ωB97M-V//ωB97X-D3(BJ) gives the ligand redistribution MoO₂Br₂(g) + AlCl₃(g) → MoO₂BrCl(g) + AlBrCl₂(g) (remark: not checked against measurements) a ΔH_rxn at 298 K of 5.6 kJ mol⁻¹, a ΔG_r at 1 bar and 100 °C of -0.3 kJ mol⁻¹, a ΔG_r at 1 bar and 200 °C of -2.0 kJ mol⁻¹, a ΔG_r at 1 bar and 300 °C of -3.6 kJ mol⁻¹ and a ΔG_r at 1 bar and 400 °C of -5.2 kJ mol⁻¹.